When NbWTi4Si2C8 in Pm is calculated with DFT (PBEsol), the mean atomic volume is 12 Å³ per atom.